First-principles data

hexagonal Co₆Ge₂Si (P6̄2m) | MACE-MPA-0 (machine-learned potential) | V/N 11 Å^3/atom
Ti4Mo3Ir (Pmmm) | AM05 | V/N 15 Å^3/atom